{"formula": "ordered Si₀.₇₅Ge₀.₂₅O₂", "sg": "#5", "case": "neutral Ge-on-Si antisite defect (site 1 of 2), 24-atom cell", "xc": "HSE06@PBE", "theoretical largest spacing between adjacent energy levels near the Fermi level [eV]": 6.471, "theoretical highest occupied to lowest unoccupied eigenvalue gap [eV]": 6.471}
{"formula": "Ga3AlP3As", "sg": "P3m1", "case": "neutral Ga vacancy (next to 3 As and 1 P), 32-atom cell", "xc": "HSE06", "theoretical largest spacing between adjacent energy levels near the Fermi level [eV]": 1.365, "theoretical highest occupied to lowest unoccupied eigenvalue gap [eV]": 0.000}